DFT results

- a free-standing (211) film of 5 cation layers cut from antipolar orthorhombic (Pbca) HfO2, indexed on a 10.0 × 5.2 × 5.0 Å cell, bare: r²SCAN+rVV10 (remark: not checked against measurements; the k-mesh can miss a band edge) ionisation energy I (mean of top and bottom faces) 7.06 eV, average electron affinity (EA) of the top and bottom surfaces 2.73 eV, calculated band gap (counting any surface states) 4.32 eV
- t-ZrO₂ (001) slab in vacuum (P42/nmc, 8 cation layers), indexed with a = 3.6 Å, b = 3.6 Å, c = 5.2 Å, coverage of 2 H₂O per 26 Å² on each surface: one-shot HSE06 on r²SCAN+rVV10 orbitals and geometries (remark: this method missed its lab check; it may have no barrier to the lower form; sensitive to the arrangement of H; only metastable; the k-mesh can miss a band edge) mean bulk-based ionization potential (IP) of the top and bottom surfaces 7.58 eV
- m-Hf₀.₅Zr₀.₅O₂ (1̄01) slab in vacuum (P21/c, 8 cation layers), Hf/Zr alternating plane by plane, coverage of 3 added O (as peroxide) per 35 Å² on each face: one-shot HSE06 on r²SCAN+rVV10 orbitals and geometries (remark: not checked against measurements; the k-mesh can miss a band edge) ionisation energy I (mean of top and bottom faces) 8.35 eV, average electron affinity (EA) of the top and bottom surfaces 3.70 eV, calculated band gap (counting any surface states) 4.65 eV